First-principles data

1. Fe2In3 (P-3m1, No. 164): r2SCAN energy of formation 0.1 eV/atom